Simulation summary

Crystal & Symmetry & System & Theory & Remark & Result \\
\hline
Cs2Sn2Br3I3 & Cmmm, #65 & -0.5% [100] uniaxial strain & SevenNet-l3i5+D3(BJ) (machine-learned potential) & - & strain energy 0.131 meV/atom; applied uniaxial stress (σ > 0 for tension) -0.201 GPa \\
La4B2N5 & C2/m & -1.6% uniaxial strain along [100] & CHGNet 0.3.0 (machine-learned potential) & - & strain energy 0.873 meV/atom; applied uniaxial stress (σ > 0 for tension) -1.145 GPa \\
bismoclite (bismuthyl chloride) & - & -1% [001] uniaxial strain & MACE-MPA-0+D3(BJ) (machine-learned potential) & - & strain energy 0.242 meV/atom; applied uniaxial stress (σ > 0 for tension) -0.428 GPa \\
iron sesquioxide (Fe2O3) & R-3c, #167 & +1.5% (10-10) biaxial strain, out-of-plane dimension fixed & MACE-MPA-0 (machine-learned potential) & - & strain energy 6.236 meV/atom; mean biaxial stress (tension positive) 6.132 GPa \\
Ag4TeO5 & P-1, #2 & biaxial ε_∥ = -1%, (010) plane & GGA-PBEsol & - & strain energy 0.953 meV/atom; mean biaxial stress (tension positive) -0.886 GPa \\
Ba4Ti3O10 (barium titanium oxide) & Cmce, #64 & -2.4% [010] uniaxial strain & MACE-MPA-0 (machine-learned potential) & - & strain energy 4.935 meV/atom; applied uniaxial stress (σ > 0 for tension) -4.753 GPa \\
CuAlTi2O6 & R3 & -1.2% biaxial strain in the (0001) plane & rigid-ion Morse (force field) & - & strain energy 4.003 meV/atom; mean biaxial stress (tension positive) -5.776 GPa \\
orthorhombic iron diselenide & - & -1.5% [001] uniaxial strain & DFT-LDA & doubtful & strain energy 2.610 meV/atom; applied uniaxial stress (σ > 0 for tension) -3.523 GPa \\
NaCrSe2 & R-3m & +0.75% uniaxial strain along [1-100] & MACE-MPA-0 (machine-learned potential) & - & strain energy 0.303 meV/atom; applied uniaxial stress (σ > 0 for tension) 0.609 GPa \\
ZrBeSi (zirconium beryllium silicide) & P63/mmc, #194 & biaxial ε_∥ = -2%, (11-20) plane & GGA-PBEsol & doubtful & strain energy 12.72 meV/atom \\
η-AuSn4 & Ccce, #68 & biaxial ε_∥ = -2.25%, (001) plane & PBE+D3(BJ) & doubtful & strain energy 8.576 meV/atom \\
indium(II) telluride (InTe) & P63/mmc, #194 & -3.6% (0001) biaxial strain, out-of-plane dimension fixed & PBE+D3(BJ) & - & strain energy 21.35 meV/atom; mean biaxial stress (tension positive) -2.818 GPa \\
Pt3NiSi4 (platinum nickel silicide) & Pm, #6 & biaxial ε_∥ = +3%, (001) plane & PET-OMat-S (machine-learned potential) & - & strain energy 19.13 meV/atom; mean biaxial stress (tension positive) 6.600 GPa \\
In4Ga3As7 (indium gallium arsenide) & R3m, #160 & biaxial ε_∥ = -2%, (0001) plane & r²SCAN & - & strain energy 8.977 meV/atom; mean biaxial stress (tension positive) -2.851 GPa \\
La2NiZnSb4 (lanthanum nickel zinc antimonide) & P-4m2, #115 & biaxial ε_∥ = -2.4%, (110) plane & GGA-PBEsol & doubtful & strain energy 12.52 meV/atom \\
W3GeSi5 & Cm, #8 & under uniaxial strain of +3% in the [010] direction, other dimensions fixed & PET-OMAD-S (machine-learned potential) & - & strain energy 15.45 meV/atom; applied uniaxial stress (σ > 0 for tension) 11.67 GPa \\